[DFT-PBE] CuI [#63]: E_form = 0.02 eV per atom [observed: CuI (F-43m): formation enthalpy = -67.8 kJ/mol (298.15 K)]
[DFT-PBE] B1 CdSe: E_form = -0.48 eV per atom [observed: CdSe (α, P63mc): formation enthalpy = -146.2 kJ/mol (298.15 K, vapour pressure)]